Computed values

Crystal & Symmetry & System & Theory & Remark & Result \\
\hline
TlHBr2 & - & (100) film, about 7 Å thick (on the ordered crystal's own axes) & WC & - & electron affinity χ 3.33 eV \\
Sc2NiCu6 & C2/m & (100) slab, 10.9 Å film & r²SCAN & - & average nearest-neighbor distance 2.483 Å; film thickness (nucleus to nucleus) 10.41 Å; smallest interatomic separation 2.383 Å \\
LiYbCu2P2 & P-3m1 & (10-10) slab, 3.4 Å film & HSE & - & calculated energy gap 0.00 eV \\
MnGaSn & I4/mmm & (001) surface, 12.2 Å film & DFT-LDA & - & N(E) within ~0.2 eV of E_F 0.930 states/eV per atom; spin polarisation of the electronic states near the Fermi level -11.51 %; maximum site-projected spin moment 2.074 μB \\
CaCuIn & P-62m & (10-10) surface, 6.4 Å film & GGA-PBEsol & - & surface energy per unit area 0.97 J m-2 \\
tetragonal scheelite bismuth vanadium tetraoxide & I41/a & ruthenium at the vanadium position, 1 in 4 & GGA-PBEsol & doubtful: the moment doesn't fit the electron count, so bands are partly filled on this k-mesh & M_tot per cell 1.667 μB; maximum site-projected spin moment 0.816 μB \\
AuCu2InSn4 & P-3m1 & (10-10) slab, 11.3 Å film & r2SCAN+SOC & doubtful: it includes the strain energy of another functional's geometry & surface energy per unit area 0.58 J m-2 \\
Cs3InF4 & R3m & - & r²SCAN & - & C44 9.79 GPa; Poisson's ratio (Voigt–Reuss–Hill average) 0.316; isotropic aggregate V_P 2.692 km s⁻¹; polycrystalline transverse sound velocity 1.397 km s⁻¹; θ_D from elastic constants 156.1 K \\
Cs2SnBrI3 & Immm & neutral tin vacancy, 35-atom cell & HSE & doubtful & M_tot per cell 0.000 μB \\
Sn2HgBi2 & P-1 & (001) slab, 17.2 Å film & DFT-LDA & - & surface energy per unit area 0.61 J m-2 \\
Ca3RhFeO6 & R-3c & - & HSE & - & calculated widest DOS gap near the Fermi level E_F 2.576 eV; calculated energy gap between occupied and unoccupied states 2.576 eV; maximum site-projected spin moment 4.102 μB \\
TiAgF6 & P-1 & - & SOGGA & - & maximum site-projected spin moment 0.589 μB \\
ZrNi2In5 & I4/mmm & (100) surface, 10.8 Å film & GGA-PBEsol & - & N(E) within ~0.2 eV of E_F 0.547 states/eV per atom \\
ordered NiNb2S4Te0.5Se1.5 & P1 & - & HISS+SOC & doubtful: it includes the strain energy of another functional's geometry & energy of mixing ΔE_mix (reference states: NiNb2S4Se2 and NiNb2S4Te2, both in space group C2/m) 0.190 meV per atom \\
AlB2-type NbB2 & P6/mmm & - & HSE & - & N(E) within ~0.4 eV of E_F 0.289 states/eV per atom \\
In3Al2As2Sb3 & Cm & Zn substituting for Al (site 2 of 2), 1 in 6 & r²SCAN & - & a 7.526 Å; b lattice parameter 4.359 Å; cell length c 18.36 Å; mean distance between the dopant and its 4 nearest neighbours 2.621 Å; per-atom volume change ΔV/V_0 -0.987 % \\
CaGa2As2O7 & R32 & neutral interstitial oxygen, 36-atom cell & r2SCAN+D4 & - & calculated widest DOS gap near the Fermi level E_F 4.105 eV; calculated energy gap between occupied and unoccupied states 4.105 eV \\
Ti3Nb3Ta2C6 & Pm & - & MS0 & - & N(E) within ~0.4 eV of E_F 0.395 states/eV per atom \\
Zr5Pb3As & P63/mcm & neutral zirconium vacancy (8-fold site), 36-atom cell & r²SCAN & - & N(E) within ~0.4 eV of E_F 0.556 states/eV per atom \\
Pd13Te3 & Fd-3m & cadmium at the palladium position (next to 10 Pd and 4 Te), 1 in 26 & HSE & - & N(E) within ~0.4 eV of E_F 0.416 states/eV per atom \\
ScSb5Se6Te3 & Cm & sheet, 2 layers & rVV10 & doubtful & valence band maximum below the vacuum level 4.41 eV \\
Sr4Te3 & R-3m & (10-11) slab, 11.9 Å film & vdW-DF-cx & doubtful: it includes the strain energy of another functional's geometry & surface energy per unit area 0.88 J m-2 \\
BaLaNO & Pca21 & - & HISS & - & calculated minimum direct band gap 2.479 eV \\
dibarium silicide & Pnma & (010) slab, 5.3 Å film & SevenNet-0+D3(BJ) (machine-learned potential) & - & surface energy per unit area 0.28 J m-2 \\